{"formula": "clean TiN(100) surface", "case": "surface Ti atom (bonded to 5 N, and to N of the adsorbate; level with the adsorbate-free surface's top heavy atom; one of 3 alike) beside intact adsorbed ZrCp(NMe2)3, adsorbed at a surface density of 0.86 × 10¹⁴ per cm²", "xc": "r²SCAN+rVV10", "shortest bond length Ti-N [Å]": 2.11, "longest bond length Ti-N [Å]": 2.15, "bond length Ti-N (to the adsorbate) [Å]": 2.26}